DFT results

An In atom (with a share of the trapped electrons; neighbours O at 2.12, 2.15, 2.30 and 2.31 Å; nearest metal Zn at 2.66 Å; 1.88 Å from the defect) at an O vacancy holding one H (charge -1; as H on metal; the missing O was bonded to 2 In, 1 Ga and 1 Zn; nearest metals In at 1.9 Å, Ga at 1.9 Å, Zn at 2.0 Å, In at 2.7 Å and Ga at 3.6 Å) in amorphous InGaZnO4 quenched at 270 K/ps was studied in HSE06 on r2SCAN geometries (remark: such values missed their lab check, which had only other elements; a learned potential made the glass; it may ionize in a larger cell; metals trap two of the electrons, and in HSE06 such forms are almost never as stable as charge +1), where its quadrupole coupling C_Q of ¹¹⁵In equals -389 MHz and its field-gradient asymmetry η equals 0.39.
The etch step (*Ge)2(*SiH)GeH + HCl(g) → (*Ge)2(*SiH)GeCl + H2(g) (HCl replacing H) on Si0.5Ge0.5(100)-(2×1) with one H per dimer atom (periodic surface cell, 1.22 nm² in area) was studied in r2SCAN+rVV10 (remark: this method missed its lab check on barriers; one random arrangement of the alloy), where its activation barrier (from the adsorbed state) equals 1.15 eV, its transition-state energy (relative to the separated reactants) equals 0.96 eV, its reverse barrier (from the adsorbed products) equals 1.70 eV and its overall barrier (largest rise from any state to a later one, desorption included) equals 1.15 eV.
hydroxylated bixbyite Y2O3(111) (3.1 bridging OH per nm²) with adsorbed H2O2 (intact molecule, surface coverage 0.52 nm^-2) was studied in r2SCAN+rVV10 (remark: at best metastable, as a reacted form is lower in r2SCAN+rVV10; a bond of the surface opens), where its deformation energy of the surface equals 0.25 eV, its deformation energy of the adsorbate equals 0.16 eV, its interaction energy of the deformed adsorbate and surface equals -1.91 eV, its nonlocal dispersion term of the adsorption energy equals -0.16 eV, its zero-point energy change on adsorption equals 0.05 eV and its highest harmonic wavenumber of the adsorbate equals 2819 cm-1.
The reaction O-[C3H7Cl2Si]* + MoCl5 → O-MoCl4* + [C3H7Cl2Si]Cl at a full inhibitor layer of trichloro(propyl)silane (bound by Si(nPr)Cl3 + H* → SiC3H7Cl2* + HCl; 2.7 per nm²) on amorphous Al2O3 with 7.2 OH per 100 Å² of surface (1.11 nm² of surface per supercell) was studied in r2SCAN+rVV10 (remark: one patch of a glass that a learned potential made; the slab has a lower form), where its reacting Si-Cl distance at the transition state equals 2.19 Å, its reacting Mo-O distance at the transition state equals 1.89 Å, its reacting Si-O distance at the transition state equals 2.13 Å and its reacting Mo-Cl distance at the transition state equals 2.55 Å.
[MoO4]2- + H2O2 = [MoO3(O2)]2- + H2O (aqueous) (ligand, in any protonation state: peroxide) was studied in r2SCAN-D4/SMD//B3LYP-D4 with 12 explicit outer waters (remark: not checked against measurements, and ωB97M-V/SMD's mean absolute error on binding constants is 1.8 log units), where its log10 of the equilibrium constant at 25 °C equals 0.6.
Within detailed balance with unit sticking on optB88-vdW//rev-vdW-DF2, AlH2(N(CH3)2)/Al3Ta(110) (Al-terminated) (remark: the same calculation in rev-vdW-DF2 missed its lab check on binding energies) is found to have a log10 of the desorption rate constant in s⁻¹ (200 °C) of -6.9, a log10 of the desorption rate constant in s⁻¹ (300 °C) of -2.5 and a log10 of the desorption rate constant in s⁻¹ (400 °C) of 0.5.
Within r2SCAN+rVV10, wurtzite AlN co-doped with B (4.17% of cation sites) and Lu (4.17% of cation sites) (zero pressure, one Al44B2Lu2N48 SQS) (remark: this method missed its lab check) is found to have an electromechanical coupling kt² of 6.9 %.
the reaction [Cd(OH)(H2O)5]⁺ ⇌ [Cd(OH)2(H2O)3] + H2O + H⁺ in aqueous solution was studied in r2SCAN-D4/SMD//B3LYP-D4 with no outer waters and a literature proton hydration energy (remark: the same calculation in ωB97M-V/SMD missed its lab check; the method's mean absolute error on like measurements is 4.0 log units), where its pKa at 25 °C equals 10.5.